First-principles data

HSE06 gives a (010)-oriented surface of SrSn2Te3 in C2/m (13.7 Å slab) a theoretical minimum vertical band gap of 0.485 eV.
BEEF-vdW predicts that a (010)-oriented surface of MgCdS2 in Pmc2_1 (14.1 Å slab) has a theoretical minimum vertical band gap of 2.372 eV.
rev-vdW-DF2 gives an ultrathin sheet of Na2PtI6 in R-3 (1-layer) a theoretical minimum vertical band gap of 1.443 eV.
HSE06 gives the (010) surface of Cu2HgGeS3Se in Cm (3.9 Å film) a theoretical minimum vertical band gap of 2.543 eV.
evGW0@PBEsol gives an ultrathin sheet of RhTeBr in P3m1 (1-layer) a theoretical minimum vertical band gap of 2.822 eV.
PBEsol predicts that a (110)-oriented surface of Mg2ZnS2Se in Cmc2_1 (18.0 Å slab) has a theoretical minimum vertical band gap of 2.788 eV.
rMS-RPBEl gives a film with its surfaces parallel to the (001) planes of KNaZnSe2 (approximately 8 Å thick, indexed in the ordered unit cell, with S on the outermost Se sites) a theoretical minimum vertical band gap of 2.624 eV.
HSE06 predicts that Na3Ba3AsSb2 in P-62m has a theoretical minimum vertical band gap of 1.262 eV.
sX-LDA predicts that the (11-20) surface of RbGeSbBr6 in P312 (7.2 Å film) has a theoretical minimum vertical band gap of 3.078 eV.
HISS predicts that Cs2PaF7 in C2/c has a theoretical minimum vertical band gap of 7.374 eV.
vdW-DF2 predicts that a (010)-oriented surface of CuVO3 in Cm (7.8 Å slab) (remark: doubtful: the gap is so narrow that the bands may be crossed or inverted) has a theoretical minimum vertical band gap of 0.055 eV.
vdW-DF3-opt2 predicts that a (001)-oriented surface of Ag4SiO4 (silver orthosilicate) in P4_2/n (7.0 Å slab) has a theoretical minimum vertical band gap of 0.395 eV.